First-principles data

DFT (r2SCAN) predicts that the (111) facet of nickel (Ni) in #225 (film thickness 6.0 Å) (remark: doubtful) has a total magnetic moment per atom of 0.74 Bohr magnetons per atom.
rev-vdW-DF2 gives the neutral V_Mo defect in TiMoSe2Te2 in #187 (24-atom simulation cell, with respect to the elemental phases) a formation energy of 4.77 eV.
PET-OMat-S (machine-learned potential) predicts that ordered HgTe0.5S0.5 in #115 has a Debye temperature (elastic) of 140.8 K.
DFT-PBEsol gives the (11-20) facet of calcium nitride chloride (Ca2NCl) in #166 (film thickness 5.4 Å) a mean nearest-neighbor separation of 2.405 Å, a height difference between the highest and lowest nuclei in the film of 3.954 Å and a min. internuclear distance of 2.183 Å.